Simulation summary

According to DFT (r2SCAN), Cs2AuAlF6 [I4/mmm] has a D_calc of 5.59 g/cm³, an energy relative to competing phases of 92 meV per atom and a cohesive energy E_c of 4.27 eV per atom.

According to r2SCAN+rVV10, Tl3BiTe3 [R3m] has a D_calc of 8.06 g/cm³, an energy relative to competing phases of 97 meV per atom and a cohesive energy E_c of 2.70 eV per atom.

At the DFT-PBE level, Bi₂Sb₂Te₃ [R3̄m, no. 166] shows a D_calc of 7.21 g/cm³, an energy relative to competing phases of 6 meV per atom, a cohesive energy E_c of 2.69 eV per atom and a DOS(E_F) of 0.025 per eV per atom.

According to DFT (r2SCAN), Eu₂Ta₅O₉ [P4/mmm, no. 123] has a D_calc of 10.94 g/cm³, a cohesive energy E_c of 7.13 eV per atom and a DOS(E_F) of 0.14 per eV per atom.

At the DFT (r2SCAN) level, MnFe₂IrO₈ [C2/m, no. 12] shows a D_calc of 6.74 g/cm³, an energy relative to competing phases of 16 meV per atom, a cohesive energy E_c of 4.96 eV per atom and a DOS(E_F) of 0.34 per eV per atom.

According to DFT-PBE, La₂IrSi₃ [P6/mmm, no. 191] has a D_calc of 7.06 g/cm³, an energy relative to competing phases of -31 meV per atom, a cohesive energy E_c of 5.82 eV per atom and a DOS(E_F) of 0.34 per eV per atom.

According to DFT-PBE, Cs3BO3 [Cc] (no spin) has a D_calc of 4.13 g/cm³ and a cohesive energy E_c of 4.38 eV per atom.

According to DFT (r2SCAN), SbBO₃ [P1̄, no. 2] (no spin) has a D_calc of 4.21 g/cm³ and a cohesive energy E_c of 5.40 eV per atom.

At the r2SCAN+U level, KCr₉V₆O₂₀ [P1̄, no. 2] shows a D_calc of 4.83 g/cm³ and an energy relative to competing phases of 82 meV per atom.

At the DFT (r2SCAN) level, K₂CuF₄ [I4/mmm, no. 139] shows a D_calc of 3.39 g/cm³, an energy relative to competing phases of 16 meV per atom, a cohesive energy E_c of 3.85 eV per atom and a DOS(E_F) of 0.12 per eV per atom. As measured, it has a density of 3.29 g/cm³.

According to r2SCAN+U, Na₂CoO₃ [C2/m, no. 12] has a D_calc of 4.21 g/cm³.

According to DFT (r2SCAN), Ta₂Be₃Sb [P6₃/mmc, no. 194] has a D_calc of 10.57 g/cm³, a cohesive energy E_c of 5.07 eV per atom and a DOS(E_F) of 0.27 per eV per atom.